First-principles data

TiSe (P63/mmc), (10-10) surface, 11.6 Å film by rev-vdW-DF2 (remark: doubtful: it includes the strain energy of another functional's geometry) → surface energy 1.13 J m-2
CdZn<sub>2</sub>Te<sub>3</sub> (I-4m2), (100) face, film 4.4 angstroms in thickness by MACE-MPA-0 (machine-learned potential) → surface energy 0.15 J m-2
hcp iridium, (11-20) face, film 4.1 angstroms in thickness by MEAM (force field) → surface energy 2.97 J m-2
hcp Ni (P63/mmc), (0001) surface, 12.1 Å film by WC (remark: doubtful: it includes the strain energy of another functional's geometry) → surface energy 2.19 J m-2; vs experiment: Ni (Fm-3m): mean surface energy = 1.82 J/m²
Ga2SeS (Pmn21), (110) surface, 10.4 Å film by PBEsol+D3(BJ) (remark: doubtful: it includes the strain energy of another functional's geometry) → surface energy 0.74 J m-2
MnP-type nickel monosilicide, (001) face, film 11.1 angstroms in thickness by LDA (remark: doubtful: it includes the strain energy of another functional's geometry) → surface energy 2.24 J m-2
In2AsSb (P3m1), (11-20) surface, 8.9 Å film by PBE+D3(BJ) (remark: doubtful: it includes the strain energy of another functional's geometry) → surface energy 0.47 J m-2
PdNi (R-3m), (11-20) face, film 8.1 angstroms in thickness by PET-OMat-S (machine-learned potential) → surface energy 1.74 J m-2
tantalum pentoxide (Ta<sub>2</sub>O<sub>5</sub>) (Cmmm), (010) face, film 19.7 angstroms in thickness by r²SCAN → surface energy 0.79 J m-2
FeB-type MnB (Pnma), (001) surface, 8.1 Å film by r²SCAN (remark: doubtful: it includes the strain energy of another functional's geometry) → surface energy 3.47 J m-2
ordered InP<sub>0.5</sub>Sb<sub>0.5</sub> (P3m1), (11-20) face, film 8.7 angstroms in thickness by PBEsol → surface energy 0.38 J m-2
Ti<sub>2</sub>CN (R-3m), (11-20) face, film 6.0 angstroms in thickness by MACE-MPA-0 (machine-learned potential) → surface energy 3.16 J m-2